{"formula": "CuAu-ordered copper aluminum sulfide", "xc": "r²SCAN", "largest ωLO among the polar modes [cm-1]": 503}
{"formula": "scandium sesquisulfide", "sg": "Fddd", "xc": "r²SCAN", "largest ωLO among the polar modes [cm-1]": 400}
{"formula": "Tl3V5O14", "sg": "P31m", "xc": "r²SCAN", "largest ωLO among the polar modes [cm-1]": 1050}
{"formula": "AgPtPS2", "sg": "Cmc21", "xc": "r²SCAN", "largest ωLO among the polar modes [cm-1]": 520}
{"formula": "Sm3CuSnS7", "sg": "P63", "xc": "r²SCAN", "largest ωLO among the polar modes [cm-1]": 394}
{"formula": "SLAO", "sg": "I4mm", "xc": "r²SCAN", "largest ωLO among the polar modes [cm-1]": 714}
{"formula": "Na3Fe(PO4)2", "sg": "C2/c", "xc": "r²SCAN+U and HSE06", "largest ωLO among the polar modes [cm-1]": 1180}
{"formula": "Cu2MoSe4", "sg": "I-42m", "xc": "r²SCAN and r²SCAN+rVV10", "largest ωLO among the polar modes [cm-1]": 343}
{"formula": "CuMn2(PO4)3", "sg": "P-1", "xc": "r²SCAN+U and PBEsol+U", "largest ωLO among the polar modes [cm-1]": 1246}
{"formula": "MgZnS2", "sg": "I-42d", "xc": "r²SCAN", "largest ωLO among the polar modes [cm-1]": 408}
{"formula": "BaGeN2", "sg": "Cmce", "xc": "r²SCAN", "largest ωLO among the polar modes [cm-1]": 880}
{"formula": "BaGeTeO6", "sg": "P312", "xc": "r²SCAN", "largest ωLO among the polar modes [cm-1]": 734}
{"formula": "Tl2CdSnTe4", "sg": "I-42m", "xc": "r²SCAN and r²SCAN+rVV10", "largest ωLO among the polar modes [cm-1]": 194}
{"formula": "Sr3Sn2O7", "sg": "I4/mmm", "xc": "r²SCAN", "largest ωLO among the polar modes [cm-1]": 778}
{"formula": "MgCr2SnSe6", "sg": "R3", "xc": "r²SCAN and HSE06", "largest ωLO among the polar modes [cm-1]": 286}
{"formula": "K3VO3S", "sg": "P21/m", "xc": "r²SCAN", "largest ωLO among the polar modes [cm-1]": 926}
{"formula": "K2SnAs2S6", "sg": "P-3", "xc": "r²SCAN and r²SCAN+rVV10", "largest ωLO among the polar modes [cm-1]": 405}
{"formula": "wurtsalt ZnZrN2", "xc": "r²SCAN", "largest ωLO among the polar modes [cm-1]": 735}
{"formula": "Mg2MnSbO6", "sg": "P1", "xc": "r²SCAN+U and HSE06", "largest ωLO among the polar modes [cm-1]": 771}
{"formula": "Hf2FePtSb2", "sg": "I-42d", "xc": "r²SCAN", "largest ωLO among the polar modes [cm-1]": 293}
{"formula": "Mn3Nb6O11", "sg": "P-3m1", "xc": "r²SCAN+U and HSE06", "largest ωLO among the polar modes [cm-1]": 689}
{"formula": "Cs3SbS3", "sg": "P213", "xc": "r²SCAN and r²SCAN+rVV10", "largest ωLO among the polar modes [cm-1]": 342}
{"formula": "ZnBe3O4", "sg": "I-42m", "xc": "r²SCAN", "largest ωLO among the polar modes [cm-1]": 973}
{"formula": "Y3BiO7", "sg": "Cmcm", "xc": "r²SCAN", "largest ωLO among the polar modes [cm-1]": 693}